Within HSE06, Mo on Al's site in α-Al2O3 (space group R-3c) (with the pure elements as reservoirs) (remark: a hybrid suits this metal reservoir poorly; not checked against measurements) is found to have a formation energy E$_{f}$ of the defect with charge -1 for a Fermi level at the top of the valence band of 11.81 eV, a formation energy E$_{f}$ of the defect with charge -2 for a Fermi level at the top of the valence band of 19.53 eV and a formation energy E$_{f}$ of the defect with charge -3 for a Fermi level at the top of the valence band of 27.41 eV.